rhombohedral Nb3Mo3AgAl in R3 by r2SCAN -> lattice parameter a 7.217 Å, length of lattice vector c 8.792 Å
WMoSeTe3 in P-6m2 by rev-vdW-DF2 -> lattice parameter a 3.473 Å, length of lattice vector c 27.73 Å
triclinic In2Ga2P3Sb in P1, Zn replacing Ga (Zn_Ga) (site 2 of 2), 1 in 8 by r2SCAN -> lattice parameter a 4.030 Å, b-axis lattice constant 7.227 Å, length of lattice vector c 7.199 Å, average bond length at the dopant site (4 nearest neighbors) 2.432 Å, volume change per atom -0.532 %
Ga2AsSb in Pmn21, Al substituting for Ga (site 3 of 4), 1 in 16 by r2SCAN -> lattice parameter a 4.176 Å, b-axis lattice constant 16.69 Å, length of lattice vector c 5.898 Å, average bond length at the dopant site (4 nearest neighbors) 2.552 Å, volume change per atom 0.100 %
CoPt8 in I4/mmm by PBEsol -> lattice parameter a 8.246 Å, length of lattice vector c 3.872 Å, ρ_calc 20.43 g/cm^3, average nearest-neighbour interatomic distance 2.698 Å, minimum interatomic distance 2.680 Å
rhombohedral IGZO in R3m, Sb replacing In (Sb_In), 1 in 4 by HSE06 -> lattice parameter a 3.342 Å, length of lattice vector c 25.79 Å, average bond length at the dopant site (6 nearest neighbors) 2.277 Å, volume change per atom 1.935 %
tetragonal CoNi2Pd4Sb in P4/mmm by r2SCAN -> lattice parameter a 3.895 Å, length of lattice vector c 7.463 Å, ρ_calc 10.62 g/cm^3, average nearest-neighbour interatomic distance 2.662 Å, average distance d_avg from Ni to the 12 nearest atoms 2.717 Å, average distance d_avg from Pd to the 12 nearest atoms 2.717 Å
Ta3W2Mo2P7 in P3m1, Ti substituting for W (site 1 of 2), 1 in 6 by r2SCAN -> lattice parameter a 3.271 Å, length of lattice vector c 22.70 Å, average bond length at the dopant site (6 nearest neighbors) 2.468 Å, volume change per atom 0.179 %
rhombohedral niobium disulfide in R-3m by r²SCAN+D3(BJ) -> lattice parameter a 3.366 Å, length of lattice vector c 18.09 Å, ρ_calc 4.406 g/cm^3, average nearest-neighbour interatomic distance 2.471 Å, average distance d_avg from Nb to the 6 nearest atoms 2.471 Å; vs experimental value: NbS2 (phase not stated): density 4.4 g/cm³
trigonal NbVI6 in P-31m by r²SCAN+D3(BJ) -> lattice parameter a 7.153 Å, length of lattice vector c 6.522 Å
CdAt2 in C2/m by r²SCAN+rVV10 -> lattice parameter a 7.536 Å, b-axis lattice constant 4.353 Å, length of lattice vector c 14.36 Å, ρ_calc 7.621 g/cm^3, average nearest-neighbour interatomic distance 3.083 Å, average distance d_avg from Cd to the 6 nearest atoms 3.084 Å
monoclinic Zr3Ti2S10 in C2/m by rVV10 -> lattice parameter a 13.18 Å, b-axis lattice constant 3.610 Å, length of lattice vector c 13.74 Å, ρ_calc 3.511 g/cm^3, average nearest-neighbour interatomic distance 2.501 Å, conventional unit cell angle β 93.34 °
hexagonal Cu5In in P-62m, Pb replacing In (Pb_In), 1 in 6 by r2SCAN -> lattice parameter a 4.633 Å, length of lattice vector c 4.251 Å, average bond length at the dopant site (12 nearest neighbors) 2.734 Å, volume change per atom 1.164 %
VNi5In in P4/mmm by r2SCAN -> lattice parameter a 3.516 Å, length of lattice vector c 7.331 Å
tetragonal zinc gallium selenide in P-42m, Hg replacing Ga (Hg_Ga), 1 in 8 by r2SCAN -> lattice parameter a 5.509 Å, length of lattice vector c 5.621 Å, average bond length at the dopant site (4 nearest neighbors) 2.640 Å, volume change per atom 1.532 %
trigonal TiSnS4 in P3m1 by r²SCAN+D3(BJ) -> lattice parameter a 3.544 Å, length of lattice vector c 23.47 Å
TaW5Mo in Fmm2, V substituting for W (site 1 of 5), 5% V by r2SCAN -> lattice parameter a 3.170 Å, b-axis lattice constant 4.505 Å, length of lattice vector c 31.39 Å, average bond length at the dopant site (8 nearest neighbors) 2.728 Å, volume change per atom -0.607 %
delafossite ScCuO2 in R-3m, Hf substituting for Cu, 1 in 7 by r2SCAN -> lattice parameter a 3.218 Å, length of lattice vector c 17.30 Å, average bond length at the dopant site (2 nearest neighbors) 2.000 Å, volume change per atom 1.706 %
monoclinic RbH3O2 in Cc, Se replacing O (Se_O) (3-fold site), 1 in 12 by HSE06 -> lattice parameter a 4.430 Å, b-axis lattice constant 12.09 Å, length of lattice vector c 6.003 Å, mean shortest interatomic distance from the doping site 2.232 Å, volume change per atom 12.62 %
TiAu2 in I4/mmm, Pb substituting for Ti, 1 in 9 by r2SCAN -> lattice parameter a 3.477 Å, length of lattice vector c 8.621 Å, average bond length at the dopant site (10 nearest neighbors) 2.909 Å, volume change per atom 2.959 %
tetragonal Ga5PAs2Sb2 in I-4m2 by HSE06 -> lattice parameter a 4.118 Å, length of lattice vector c 29.10 Å, ρ_calc 5.200 g/cm^3, average nearest-neighbour interatomic distance 2.494 Å, minimum interatomic distance 2.434 Å
Cd3HgSeTe3 in P1, Ga substituting for Cd (site 3 of 3), 1 in 12 by r2SCAN -> lattice parameter a 4.594 Å, b-axis lattice constant 7.889 Å, length of lattice vector c 7.886 Å, average bond length at the dopant site (4 nearest neighbors) 2.614 Å, volume change per atom -0.136 %
cubic SrTiO3 in Pm-3m, Te substituting for Ti, 1 in 7 by r2SCAN -> lattice parameter a 3.962 Å, average bond length at the dopant site (6 nearest neighbors) 2.099 Å, volume change per atom 3.772 %
rhombohedral Ag5Cu4 in R3, Li replacing Ag (Li_Ag) (site 1 of 3), 1 in 20 by r2SCAN -> lattice parameter a 4.807 Å, length of lattice vector c 19.89 Å, average bond length at the dopant site (12 nearest neighbors) 2.732 Å, volume change per atom -0.706 %